Computed values

Q: What does PBEsol give for the tetragonal Bi2O2Se (1 0 1) surface (space group #139) (11.1 Å thick layer)?
A: The ionization energy is 4.61 eV.
Experiment gives Bi2O2Se (I4/mmm) an ionisation energy of 5.1 eV (n-type, valence band level).

Task: estimate the SevenNet-0 (machine-learned potential) result for a neutral Na vacancy in O3-NaRhO2 (space group #166) (28-atom cell, chemical potentials of the pure elements).
Answer: formation energy E_f 1.90 eV

Q: What does PBE give for a neutral Sb-on-Al antisite (site 2 of 6) in triclinic ordered AlAs0.5Sb0.5 (space group #1) (24-atom cell, chemical potentials of the pure elements) (remark: doubtful)?
A: The formation energy E_f is 1.84 eV.

Task: estimate the PBEsol result for rhombohedral ordered InGa0.5Al0.5O3 (space group #146).
Answer: CBM effective mass 0.23 m₀

Q: What does PBE+D3(BJ) give for Li2ZnGe (space group F-43m) (remark: doubtful)?
A: The mean density of states in a window of roughly ±0.2 eV centred on E_F is 0.030 states/eV per atom.

Task: estimate the PET-OMat-S (machine-learned potential) result for Co3PdGeSi3 (space group R3).
Answer: C44 69.83 GPa and Hill-averaged Poisson ratio 0.325

Q: What does HSE06@PBE give for an isolated sheet of monoclinic ordered Hf0.5Zr0.5SnS4 (space group #6) (1 layer thick)?
A: The computed lowest direct bandgap is 2.610 eV.

Task: estimate the LDA result for the δ-FeSe (11-20) surface (3.8 Å thick layer).
Answer: magnetization M 1.78 μB/atom